Q: What does PET-OMat-S (machine-learned potential) give for Al2Hf4CN in P-3m1?
A: The atomic volume is 16.3 Å³/atom.

Q: What does DFT (PBE) give for VZr2CN2 in P-3m1 (remark: doubtful)?
A: The atomic volume is 11.3 Å³/atom.